{"compound": "Ba3Hg8Sn3", "space_group": "Immm, #71", "method": "r2SCAN", "magnetic moment [μ_B/atom]": 0.00}
{"compound": "LuNiGe2", "space_group": "Immm, #71", "method": "r2SCAN", "magnetic moment [μ_B/atom]": 0.00}